Simulation summary

transition-state theory on rev-vdW-DF2//r2SCAN+rVV10 run on Ru(0001) (clean surface), (cyclopentadienyl)tris(dimethylamido)hafnium adsorbed on a full inhibitor layer of trichloro(propyl)silane (bound by Si(nPr)Cl3 → SiC3H7Cl* + 2 Cl*; 1.3 per nm²), 1.57 nm² surface unit cell (remark: not checked against measurements; with estimated vibrations) finished: molecular desorption activation energy from the local Arrhenius slope at 250 °C = 2.41 eV, log10 of the rate coefficient for molecular desorption in s⁻¹ at 150 °C = -4.8, log10 of the rate coefficient for molecular desorption in s⁻¹ at 250 °C = 0.7, log10 of the rate coefficient for molecular desorption in s⁻¹ at 350 °C = 4.4
transition-state theory on optB88-vdW//r2SCAN+rVV10 run on amorphous Si3N4 with 4.3 NH2 and 4.3 NH per nm², tricarbonyl(trimethylenemethane)ruthenium adsorbed on a full inhibitor layer of butanoic acid (bound by nPrCOOH + NH2* → C4H7O2* + NH3; 4.3 per nm²), less one molecule per cell,, 1.16 nm² cell (remark: not checked against measurements; one patch of a glass that a learned potential made; the slab has a lower form; with estimated vibrations) finished: molecular desorption activation energy from the local Arrhenius slope at 250 °C = 0.66 eV, log10 of the rate coefficient for molecular desorption in s⁻¹ at 150 °C = 9.7, log10 of the rate coefficient for molecular desorption in s⁻¹ at 250 °C = 11.2, log10 of the rate coefficient for molecular desorption in s⁻¹ at 350 °C = 12.2
transition-state theory on HSE06-D3(BJ)//r2SCAN+rVV10 run on amorphous HfO2 with 6.7 OH/nm², hexanethiol adsorbed, 1.19 nm² surface unit cell (remark: not checked against measurements; one patch of a glass that a learned potential made) finished: molecular desorption activation energy from the local Arrhenius slope at 250 °C = 1.35 eV, log10 of the rate coefficient for molecular desorption in s⁻¹ at 150 °C = 2.1, log10 of the rate coefficient for molecular desorption in s⁻¹ at 250 °C = 5.2, log10 of the rate coefficient for molecular desorption in s⁻¹ at 350 °C = 7.2, log10 of the rate coefficient for molecular desorption in s⁻¹ at 450 °C = 8.7
transition-state theory on optB88-vdW//r2SCAN+rVV10 run on amorphous SiO2 with 4.1 OH/nm², Hf(NO3)4 adsorbed on a full inhibitor layer of (dimethylamino)trimethylsilane (bound by SiMe3(NMe2) + H* → SiC3H9* + C2H7N; 2.8 per nm²), less one molecule per cell,, 1.45 nm² surface unit cell (remark: not checked against measurements; one patch of a glass that a learned potential made; the slab has a lower form; with estimated vibrations) finished: molecular desorption activation energy from the local Arrhenius slope at 250 °C = 1.12 eV, log10 of the rate coefficient for molecular desorption in s⁻¹ at 150 °C = 6.8, log10 of the rate coefficient for molecular desorption in s⁻¹ at 250 °C = 9.4, log10 of the rate coefficient for molecular desorption in s⁻¹ at 350 °C = 11.1
transition-state theory on rev-vdW-DF2//r2SCAN+rVV10 run on W(110) (clean surface), (dimethylamino)dimethyl(3,3,3-trifluoropropyl)silane adsorbed, 1.13 nm² surface unit cell (remark: this method missed its lab check on desorption) finished: molecular desorption activation energy from the local Arrhenius slope at 250 °C = 1.17 eV, log10 of the rate coefficient for molecular desorption in s⁻¹ at 150 °C = 6.1, log10 of the rate coefficient for molecular desorption in s⁻¹ at 250 °C = 8.8, log10 of the rate coefficient for molecular desorption in s⁻¹ at 350 °C = 10.6, log10 of the rate coefficient for molecular desorption in s⁻¹ at 450 °C = 11.9
transition-state theory on optB88-vdW//r2SCAN+rVV10 run on amorphous Al2O3 with 7.2 OH/nm², MoO2Cl2 adsorbed on a full inhibitor layer of 1,2,4-triazole (bound by triazole + OH* → C2H2N3* + H2O; 2.7 per nm²), less one molecule per cell,, 1.11 nm² surface unit cell (remark: not checked against measurements; one patch of a glass that a learned potential made; the slab has a lower form; with estimated vibrations) finished: molecular desorption activation energy from the local Arrhenius slope at 400 °C = 1.46 eV, log10 of the rate coefficient for molecular desorption in s⁻¹ at 250 °C = 2.9, log10 of the rate coefficient for molecular desorption in s⁻¹ at 400 °C = 6.1, log10 of the rate coefficient for molecular desorption in s⁻¹ at 550 °C = 8.1
transition-state theory on rev-vdW-DF2//r2SCAN+rVV10 run on bare (100) face of TiN, Mo(C6H6)2 adsorbed on a full inhibitor layer of aniline (bound by aniline → C6H6N* + ½ H2; 4.5 per nm²), 1.78 nm² surface unit cell (remark: not checked against measurements; a structure isn't fully relaxed; with estimated vibrations) finished: molecular desorption activation energy from the local Arrhenius slope at 250 °C = 0.43 eV, log10 of the rate coefficient for molecular desorption in s⁻¹ at 150 °C = 11.3, log10 of the rate coefficient for molecular desorption in s⁻¹ at 250 °C = 12.3, log10 of the rate coefficient for molecular desorption in s⁻¹ at 350 °C = 12.9
transition-state theory on optB88-vdW//r2SCAN+rVV10 run on Cu(111) (clean surface), FC6H4NH2 adsorbed, 0.88 nm² surface unit cell (remark: not checked against measurements) finished: molecular desorption activation energy from the local Arrhenius slope at 250 °C = 0.88 eV, log10 of the rate coefficient for molecular desorption in s⁻¹ at 150 °C = 6.9, log10 of the rate coefficient for molecular desorption in s⁻¹ at 250 °C = 8.9, log10 of the rate coefficient for molecular desorption in s⁻¹ at 350 °C = 10.3, log10 of the rate coefficient for molecular desorption in s⁻¹ at 450 °C = 11.2
transition-state theory on optB88-vdW//r2SCAN+rVV10 run on amorphous MoO3, OH coverage 4.1 nm⁻² (native MoOx model), HfCl4 adsorbed on a full inhibitor layer of butanethiol (bound by BuSH + OH* → C4H9S* + H2O; 4.1 per nm²), 1.46 nm² surface unit cell (remark: not checked against measurements; one patch of a glass that a learned potential made; with estimated vibrations) finished: molecular desorption activation energy from the local Arrhenius slope at 250 °C = 0.68 eV, log10 of the rate coefficient for molecular desorption in s⁻¹ at 150 °C = 9.7, log10 of the rate coefficient for molecular desorption in s⁻¹ at 250 °C = 11.3, log10 of the rate coefficient for molecular desorption in s⁻¹ at 350 °C = 12.3